DFT results

## In2SbI (P63mc)
PET-OMat-S+D3(BJ) (machine-learned potential) results
remark: without LO-TO splitting
highest zone-center phonon: 176 cm-1

## TiSiO4 (P-6m2), +1% uniaxial strain along [11-20], other dimensions held
PBE results
remark: without LO-TO splitting
highest zone-center phonon: 1151 cm-1

## orthorhombic PtAuSn8 (C222, #21)
SevenNet-0 (machine-learned potential) results
remark: without LO-TO splitting
highest zone-center phonon: 134 cm-1

## PdNi3SiGe3 (Pm)
SevenNet-0 (machine-learned potential) results
remark: without LO-TO splitting
highest zone-center phonon: 350 cm-1